Calculated properties

crystal	space group	method	remark	enthalpy of formation [eV/atom]
Ta₂VN₃	P6̄m2	r²SCAN	doubtful: it includes the strain energy of another functional's geometry	-1.31
GaInN₂	R3̄m	revPBE	-	0.34
PtCu	P6̄m2	PET-MAD-S 1.6 (machine-learned potential)	-	-0.16
ZrTiGe	R3m	PBEsol	-	-0.27
Heusler LiNi₂Sn	-	MACE-MPA-0 (machine-learned potential)	-	-0.28
HfNb₂C	P6₃/mmc	PBEsol	-	-0.34
MgZnSe2	P3m1	MS2	doubtful: it includes the strain energy of another functional's geometry	-0.99
AlB₂N₂P	I4̄m2	r2SCAN+rVV10	-	-0.77